| Compound | Space group | Case | Functional | Remark | Result | experimental value |
|---|---|---|---|---|---|---|
| tetragonal aluminum gallium nitride (AlGaN2) | P-4m2, no. 115 | (100) slab, film thickness 14.1 Å | PBEsol | - | surface energy γ 2.17 J/m² | - |
| zinc-blende BP | F-43m, no. 216 | - | GW (G0W0@PBE) | - | theoretical band gap 1.97 eV | band gap 2.0 eV (298 K) |
| (100)-oriented orthorhombic YCrO3 surface | - | film thickness 8.3 Å | PBEsol | not the ground state | E_vac − E_VBM 3.91 eV | - |
| hexagonal ZnS | - | neutral missing zinc atom, biaxial ε_∥ = -0.5% on (0001), 36 atoms/cell | HSE03 | - | theoretical widest DOS gap near the Fermi level E_F 2.781 eV; theoretical energy of the lowest unoccupied state relative to the highest occupied state 0.000 eV; largest on-site spin moment 0.237 μ_B | undoped ZnS (2H, P63mc): band gap 3.91 eV (2 K, gap at Gamma) |
| orthorhombic TiTaGe2Si2 | F222, no. 22 | - | MACE-MPA-0 (machine-learned potential) | - | incompressibility 170 GPa | - |
| orthorhombic Hf3SiO8 | Cmmm, no. 65 | - | PBEsol | - | lattice parameter a 6.591 angstrom; cell parameter along the b axis 6.605 angstrom; length of lattice vector c 6.190 angstrom; theoretical density 8.523 g/cc; average nearest-neighbor distance 1.919 angstrom; shortest interatomic distance d_min 1.826 angstrom | - |
| (010)-oriented orthorhombic Ta3CN2 surface | Amm2, no. 38 | film thickness 9.2 Å | PBEsol | - | work function 4.51 eV | - |
| orthorhombic titanium molybdenum silicide (TiMoSi2) | Pmn21, no. 31 | (100) slab, film thickness 7.9 Å | PBE | doubtful: it includes the strain energy of another functional's geometry | surface energy γ 1.97 J/m² | - |
| orthorhombic Sc-Co-Sn compound ScCoSn | Fmmm, no. 69 | - | SevenNet-0 (machine-learned potential) | doubtful: it relaxed to a cell whose proportions differ from the given one's by over 8% | volume 17.9 Å³/atom | - |
| trigonal Mg2Cl3Br | P3m1, no. 156 | neutral missing chlorine atom (site 3 of 3), cell size N_atoms = 24 | r2SCAN | - | net spin magnetic moment per cell 1 μ_B; largest on-site spin moment 0.033 μ_B | - |
| ZrSn2GeSi2N8 | Pm | - | PET-OMat-S (machine-learned potential) | - | enthalpy of formation -0.44 eV atom⁻¹ | - |
| tetragonal Cs2IBr | I4/mmm, no. 139 | selenium substitutional on bromine, doped at 1 in 8, biaxially strained by -0.8% in the (001) plane | PBE+D3 | - | net spin magnetic moment per cell 1 μ_B; largest on-site spin moment 0.773 μ_B | - |
| tetragonal PbSiGe2 | P-4m2, no. 115 | - | TPSS | - | D(E) averaged from about 0.4 eV below to about 0.4 eV above E_F 0.137 states/eV per atom; highest Γ-point phonon frequency of the simulation cell 345.7 cm^-1 | - |
| monoclinic dysprosium niobium oxide (DyNbO4) | P2/c, no. 13 | - | PBEsol | - | largest on-site spin moment 4.860 μ_B | - |
| wurtzite MgTe | P63mc, no. 186 | neutral missing tellurium atom, in the tellurium-rich limit, using a cell of 36 atoms | r2SCAN | - | defect formation enthalpy ΔH_f 4.12 eV | - |
| (010)-oriented orthorhombic WMoGeSi3 surface | Amm2, no. 38 | film thickness 4.6 Å | PBE | doubtful | D(E) averaged from about 0.2 eV below to about 0.2 eV above E_F 0.705 states/eV per atom | - |